Calculated properties

formula & symmetry & case & functional & lowest optical phonon frequency at Γ (imaginary shown as negative) [cm-1] \\
\hline
Hf3S2Se3Te & P3m1 & -2.4% biaxial strain in the (0001) plane, other dimensions held & rVV10 & 19.78 \\
K$_{2}$PdSe$_{2}$ & Immm & - & CHGNet 0.3.0 (machine-learned potential) & 35.73 \\